Computed values

* ZnO, substitutional C on the O site (C_O), charge +1, spin 3/2, about C3v symmetry, nucleus: Zn with 4 O at 1.96 to 1.98 Å, 3.8 Å from the atom with the most spin, mean of 3 alike: hybrid DFT (HSE06) (remark: this charge is never the stable one; the isotropic part lacks core polarization) smallest-magnitude principal value of the ⁶⁷Zn hyperfine tensor -0.60 MHz, ⁶⁷Zn principal hyperfine coupling constant (intermediate in magnitude) -0.79 MHz, largest-magnitude principal value of the ⁶⁷Zn hyperfine tensor -0.80 MHz